At the ωB97M-V/SMD//B3LYP-D4 with no outer waters level, the uncharged aqueous species [Hf(H3SiO4)2(OH)2(H2O)2] (octahedral, singlet, ligand bound by 2 O, protonated at O ×6; ligand, in any protonation state: silicate) shows a lowest Wiberg bond order from Hf to the ligand's O of 0.63, a highest Wiberg bond order from Hf to the ligand's O of 0.74, a lowest Wiberg bond order from Hf to hydroxide of 0.75, a highest Wiberg bond order from Hf to hydroxide of 0.83 and a Wiberg bond order from Hf to water of 0.33.